{"compound": "In6NiLa", "space_group": "P4/mmm", "method": "r²SCAN", "modulus of rigidity [GPa]": 29.0, "tensile modulus [GPa]": 75.7, "Poisson's ratio": 0.31, "theoretical density [g/cc]": 7.58, "modulus of hydrostatic compression [GPa]": 65.3, "AU": 0.27}
{"compound": "AlGeP", "space_group": "P3m1", "method": "r²SCAN", "modulus of rigidity [GPa]": 52.7, "tensile modulus [GPa]": 130, "Poisson's ratio": 0.24, "theoretical density [g/cc]": 3.38, "modulus of hydrostatic compression [GPa]": 83.0, "AU": 0.44}